DFT results

At the r2SCAN+U level, a random alloy of VAlO3 [No. 15] shows a net spin moment of 0.00 μB/atom and a volume above Vegard's law of 0.6 %. At the HSE06 level, a native Al interstitial in chalcopyrite CuAlS2 (remark: further charges may be stable) shows a transition level above valence band (+3/+1) of 1.04 eV, a transition level below conduction band (+3/+1) of 2.11 eV, a transition level above valence band (+1/-1) of 2.31 eV and a transition level below conduction band (+1/-1) of 0.85 eV. According to r2SCAN with HSE06 band edges, a Ce-site vacancy in triclinic CeHf3O8 [No. 2] (at the defect's most favorable μ limit) has a formation energy with Fermi level at valence band top (charge +4) of 1.80 eV. According to r2SCAN with spin–orbit coupling, trigonal NbMo3Fe8 [No. 156] has an orbital moments (spins along c, Nb) of 0.002 μB and an orbital moments (spins along a, Nb) of -0.001 μB. At the r²SCAN level, monoclinic VRu3Ir [No. 11] shows a field gradient Vzz (Ir) of 4.29 ×10²¹ V/m² and a field gradient's asymmetry (Ir) of 0.58. At the r2SCAN with HSE06 band edges level, a C-on-N antisite in hexagonal Al5C3N [No. 194] (at the defect's most favorable μ limit) (remark: further charges may be stable) shows a formation energy with Fermi level at valence band top (charge 0) of 1.45 eV and a formation energy with Fermi level at valence band top (charge -1) of 1.84 eV. At the HSE06 level, monoclinic Ra2EuBiO6 [No. 12] shows a theoretical band gap of 3.30 eV. At the r2SCAN+rVV10 level, the TiSi2(010) (Fddd)/SiO2(101) (I-42d) interface shows a shortest distance across of 1.80 Å.